Simulation summary

SiO₂(101) (α-cristobalite, 4.9 single silanols/nm²), band of the Ta-O stretch of OH bonded to Ta (mixed with the bend of OH bonded to Ta; the higher in wavenumber of 2 such; one mode per cell) at the reacting site before the step Ta-O-H* + HfCl4 → Ta-O-HfCl3* + HCl (earlier: TaCl5 binds at O-H and loses Cl as HCl, then H2O replaces the grafted group's Cl with OH, releasing HCl (four times)), 1.6 nm² supercell; rev-vdW-DF2; average bond length for the stretching mode 1.891 Å